Simulation summary

## monolayer SiGeSeTe in the SnS structure (Si, Se above, Ge, Te below), single-domain polarization reversal in a frozen cell, reaction coordinate s = path length in all-atom coordinates
r²SCAN+rVV10 results
remark: not checked against measurements; the gap closes away from the polar form, so it's sensitive to the k-mesh
energy difference ΔE from the initial state, evaluated at s = 1.43 Å: 247.7 meV per 4-atom cell
energy difference ΔE from the initial state, evaluated at s = 1.64 Å: 71.9 meV per 4-atom cell
energy difference ΔE from the initial state, evaluated at s = 1.84 Å: 0.0 meV per 4-atom cell